Simulation summary

binding of I⁻ to [Mn(H2O)6]²⁺ in aqueous solution to form [MnI(H2O)5]⁺ and H2O / r2SCAN-D4/SMD//B3LYP-D4 with no outer waters (remark: the same calculation in ωB97M-V/SMD missed its lab check; the method's mean absolute error on like measurements is 10.1 log units) / base-10 logarithm of the binding constant K at 25 °C 4.1
binding of C2O4²⁻ to [Pt(C2O4)(H2O)2] in water to give [Pt(C2O4)2]²⁻ and 2 H2O, ligand, in any protonation state: oxalate / LC-ωPBE-D3(BJ)/SMD//B3LYP-D4 with no outer waters (remark: the same calculation in ωB97M-V/SMD missed its lab check; the method's mean absolute error on like measurements is 10.4 log units) / base-10 logarithm of the binding constant K at 25 °C 18.8
reaction [Co(H2O)6]³⁺ + C6H4N3⁻ ⇌ [Co(C6H5N3)(OH)(H2O)4]²⁺ + H2O in aqueous solution, ligand, in any protonation state: benzotriazole / r2SCAN-D4/SMD//B3LYP-D4 with 12 explicit outer waters (remark: the same calculation in ωB97M-V/SMD missed its lab check; the method's mean absolute error on like measurements is 2.9 log units) / base-10 logarithm of the binding constant K at 25 °C 10.5
[Mn(H2O)6]³⁺(aq) + HPO4²⁻(aq) ⇌ [Mn(H2PO4)(OH)(H2O)4]⁺(aq) + H2O, ligand, in any protonation state: phosphate / PBE0-D3(BJ)/SMD//B3LYP-D4 with 12 explicit outer waters (remark: the same calculation in ωB97M-V/SMD missed its lab check; the method's mean absolute error on like measurements is 3.3 log units) / base-10 logarithm of the binding constant K at 25 °C 9.9
formation of [ZnI2(H2O)2] from [ZnI(H2O)5]⁺ and I⁻ in aqueous solution with release of 3 H2O / ωB97M-V/C-PCM//B3LYP-D4 with no outer waters (remark: the same calculation in ωB97M-V/SMD missed its lab check) / base-10 logarithm of the binding constant K at 25 °C 3.2
aqueous-phase ligand substitution [VO(H2O)5]²⁺ + C6H4O2²⁻ → [VO(C6H4O2)(H2O)3] + 2 H2O, ligand, in any protonation state: catecholate / PBE0-D3(BJ)/SMD//B3LYP-D4 with 12 explicit outer waters (remark: the same calculation in ωB97M-V/SMD missed its lab check; the method's mean absolute error on like measurements is 3.3 log units; a structure keeps a stray imaginary mode) / base-10 logarithm of the binding constant K at 25 °C 23.0
[V(H2O)6]³⁺(aq) + C2O4²⁻(aq) ⇌ [V(C2O4)(H2O)4]⁺(aq) + 2 H2O, ligand, in any protonation state: oxalate / r2SCAN-D4/SMD//B3LYP-D4 with 12 explicit outer waters (remark: the same calculation in ωB97M-V/SMD missed its lab check; the method's mean absolute error on like measurements is 2.9 log units) / base-10 logarithm of the binding constant K at 25 °C 9.9
equilibrium [Cr(H2O)6]³⁺ + C10H12N2O8⁴⁻ ⇌ [Cr(C10H12N2O8)]⁻ + 6 H2O in aqueous solution, ligand, in any protonation state: ethylenediaminetetraacetate / r2SCAN-D4/SMD//B3LYP-D4 with 12 explicit outer waters (remark: the same calculation in ωB97M-V/SMD missed its lab check; the method's mean absolute error on like measurements is 2.9 log units) / base-10 logarithm of the binding constant K at 25 °C 38.6
[Pb(NH3)(H2O)5]²⁺ + NH3 = [Pb(NH3)2(H2O)3]²⁺ + 2 H2O (aqueous) / r2SCAN-D4/SMD//B3LYP-D4 with 12 explicit outer waters (remark: the same calculation in ωB97M-V/SMD missed its lab check; the method's mean absolute error on like measurements is 2.9 log units) / base-10 logarithm of the binding constant K at 25 °C 3.3
the aqueous equilibrium [Fe(H2O)6]³⁺ + C7H4O3²⁻ ⇌ [Fe(C7H4O3)(H2O)4]⁺ + 2 H2O, ligand, in any protonation state: salicylate / r2SCAN-D4/SMD//B3LYP-D4 with no outer waters (remark: the same calculation in ωB97M-V/SMD missed its lab check; the method's mean absolute error on like measurements is 10.1 log units) / base-10 logarithm of the binding constant K at 25 °C 42.4
reaction [Ir(H2O)6]³⁺ + C3H3N2⁻ ⇌ [Ir(C3H4N2)(OH)(H2O)4]²⁺ + H2O in aqueous solution, ligand, in any protonation state: imidazole / DLPNO-CCSD(T)/CBS//B3LYP-D4 plus ωB97M-V/SMD solvation with no outer waters (remark: the same calculation in ωB97M-V/SMD missed its lab check; the method's mean absolute error on like measurements is 9.5 log units) / base-10 logarithm of the binding constant K at 25 °C 36.3
aqueous-phase ligand substitution step [Zn(NH2OH)2(H2O)4]²⁺ + NH2OH ⇄ [Zn(NH2OH)3(H2O)3]²⁺ + H2O, ligand, in any protonation state: hydroxylamine / r2SCAN-D4/SMD//B3LYP-D4 with no outer waters (remark: the same calculation in ωB97M-V/SMD missed its lab check; the method's mean absolute error on like measurements is 10.1 log units; a structure keeps a stray imaginary mode) / base-10 logarithm of the binding constant K at 25 °C 1.7
binding of the C2H3O2⁻ anion to [Co(C2H3O2)(H2O)5]²⁺ yielding [Co(C2H3O2)2(H2O)4]⁺ + H2O in water, ligand, in any protonation state: acetate / ωB97M-V/SMD//B3LYP-D4 with 12 explicit outer waters plus a DLPNO-CCSD(T) correction found without them (remark: the same calculation in ωB97M-V/SMD missed its lab check; the method's mean absolute error on like measurements is 2.3 log units) / base-10 logarithm of the binding constant K at 25 °C 4.2
[Ir(H2O)6]³⁺(aq) + C3H2O4²⁻(aq) ⇌ [Ir(C3H2O4)(H2O)4]⁺(aq) + 2 H2O, ligand, in any protonation state: malonate / r2SCAN-D4/SMD//B3LYP-D4 with 12 explicit outer waters (remark: the same calculation in ωB97M-V/SMD missed its lab check; the method's mean absolute error on like measurements is 2.9 log units) / base-10 logarithm of the binding constant K at 25 °C 15.1
binding of C3H3N2⁻ to [Au(C3H4N2)(OH)] in water to give [Au(C3H3N2)2]⁻ and H2O, ligand, in any protonation state: pyrazole / ωB97M-V/SMD//B3LYP-D4 with no outer waters (remark: this method missed its lab check; the method's mean absolute error on like measurements is 9.3 log units) / base-10 logarithm of the binding constant K at 25 °C 13.0 / ΔG° of reaction at 25 °C -74.5 kJ mol⁻¹
aqueous equilibrium [Co(C2H4NO2)2(H2O)2] + C2H4NO2⁻ ⇌ [Co(C2H4NO2)3]⁻ + 2 H2O, ligand, in any protonation state: glycinate / ωB97M-V/SMD//B3LYP-D4 with no outer waters (remark: this method missed its lab check; the method's mean absolute error on like measurements is 9.3 log units) / base-10 logarithm of the binding constant K at 25 °C 9.4 / ΔG° of reaction at 25 °C -53.5 kJ mol⁻¹
the aqueous equilibrium [Ce(C6H4O2)(H2O)6]⁺ + C6H4O2²⁻ ⇌ [Ce(C6H4O2)2(H2O)4]⁻ + 2 H2O, ligand, in any protonation state: catecholate / r2SCAN-D4/SMD//B3LYP-D4 with 12 explicit outer waters (remark: the same calculation in ωB97M-V/SMD missed its lab check; the method's mean absolute error on like measurements is 2.9 log units; Ce's f orbital was held fixed, which can move it by several kJ/mol) / base-10 logarithm of the binding constant K at 25 °C 6.2
binding of C2H3O2⁻ to [Mn(C2H3O2)(H2O)4]⁺ in water to form [Mn(C2H3O2)2(H2O)3] and H2O, ligand, in any protonation state: acetate / PBE0-D3(BJ)/SMD//B3LYP-D4 with 12 explicit outer waters (remark: the same calculation in ωB97M-V/SMD missed its lab check; the method's mean absolute error on like measurements is 3.3 log units; a structure keeps a stray imaginary mode) / base-10 logarithm of the binding constant K at 25 °C 3.2
[Rh(H2O)6]³⁺(aq) + C2O4²⁻(aq) ⇌ [Rh(C2O4)(H2O)4]⁺(aq) + 2 H2O, ligand, in any protonation state: oxalate / PBE0-D3(BJ)/SMD//B3LYP-D4 with 12 explicit outer waters (remark: the same calculation in ωB97M-V/SMD missed its lab check; the method's mean absolute error on like measurements is 3.3 log units) / base-10 logarithm of the binding constant K at 25 °C 15.5
reaction of [V(H2O)6]³⁺ with NH2OH in water to yield [V(NH2OH)(H2O)5]³⁺ and H2O, ligand, in any protonation state: hydroxylamine / ωB97M-V/SMD//B3LYP-D4 with no outer waters (remark: this method missed its lab check; the method's mean absolute error on like measurements is 9.3 log units) / base-10 logarithm of the binding constant K at 25 °C 8.0 / ΔG° of reaction at 25 °C -45.8 kJ mol⁻¹
aqueous-phase ligand exchange [Pt(C2H4NO2)(H2O)2]⁺ + C2H4NO2⁻ → [Pt(C2H4NO2)2] + 2 H2O, ligand, in any protonation state: glycinate / PBE0-D3(BJ)/SMD//B3LYP-D4 with no outer waters (remark: the same calculation in ωB97M-V/SMD missed its lab check; the method's mean absolute error on like measurements is 10.0 log units) / base-10 logarithm of the binding constant K at 25 °C 25.6